{"formula": "alpha-As2Te3", "sg": "C2/m", "case": "Ge on Te's site, on the 4i site with 3 As neighbours at a mean 2.80 Å", "xc": "DD-RSH-CAM", "remark": "this charge state isn't settled", "distance from the Ge atom to its nearest neighbour, As (charge +2) [Å]": 2.53, "displacement of the Ge atom from the lattice site (charge +2) [Å]": 1.41, "distance from the Ge atom to its nearest neighbour, As (charge -2) [Å]": 2.54, "displacement of the Ge atom from the lattice site (charge -2) [Å]": 0.25}